Calculated properties

We ran HSE06+D3 on GaAl₃In₂Se₆ (Cm, No. 8) and found that its ΔE_mix vs. C2/m InGa₂Se₃ and C2/m InAl₂Se₃ is -8.261 meV per atom.